Computed values

| crystal | space group | case | functional | remark | result |
|---|---|---|---|---|---|
| wurtzite GaN | P63mc | Na on Ga's site, charge -2, no free-carrier scattering, 1e20 defects/cm³, averaged over directions | HSE06 (partly with r2SCAN force constants) + T-matrix and Boltzmann transport | the same calculation in r2SCAN missed its lab check on dopants that give free carriers; the defect's scattering is probably a little low | lattice thermal conductivity at 300 K (free paths limited by boundaries to 20 nm) 17.6 W/(m K); lattice thermal conductivity at 300 K (free paths limited by boundaries to 100 nm) 40.6 W/(m K); lattice thermal conductivity at 300 K (free paths limited by boundaries to 1000 nm) 77.9 W/(m K) |
| dehydrated surface of amorphous SiO2 bearing strained, exposed Si centers and 1.4 free OH groups per square nanometer | - | reaction MoO2Cl2 → MoO2Cl2* (in which the surface's O-Si bond parts) at a full inhibitor layer of butanethiol (bound by BuSH → C4H9S* + H*; 0.7 per nm²), 1.45 nm² periodic slab model | optB88-vdW//r2SCAN+rVV10 | not checked against measurements; an unconfirmed saddle; one patch of a glass that a learned potential made; the slab has a lower form | transition-state energy (relative to the separated reactants) -0.58 eV; activation barrier (from the adsorbed state) 0.16 eV |
| a 4-atom Sn cluster on bare tetragonal W2N(001), of the β-Mo2N type | - | lowest form found, unreacted with the surface | RPBE | the same calculation in r2SCAN+rVV10 missed its lab check; the surface is metastable, as it has a lower form | binding energy per atom against isolated adatoms (positive if bound) -0.25 eV; binding energy per atom against free atoms (positive if bound) 3.68 eV; energy to split into adsorbed clusters of 2 and 2 atoms 0.82 eV |
| gas-phase dissociative ionization e⁻ + Zn(NMe2)2 → Zn(NMe2) + NMe2⁺ + 2 e⁻ | - | - | r2SCAN-D4//ωB97X-D3(BJ) | not checked against measurements; a ground state's spin is unsure; the ion is taken intact, though it has a lower isomer | thermochemical threshold energy at 0 K 11.34 eV |